First-principles data

r2SCAN+rVV10 predicts that a rearranged form of fluorinated hexagonal La2O3(0001), with F, after adsorbing 5.0 HF per nm² (1.20 nm² cell) (remark: a rebuilt layer, which a real surface needn't reach; from a provisional projection) has a bond-averaged ICOHP before surface treatment for the surviving backbonds to F and O of a surface La atom to which the treatment attaches 2 new F of -3.11 eV and an average ICOHP of intact back bonds to F and O after modification, for surface La bonded to 2 added F of -2.54 eV.